Calculated properties

monoclinic ordered Cd0.625Hg0.375Te (Cm) | Stillinger-Weber (force field) | bulk modulus K 42 GPa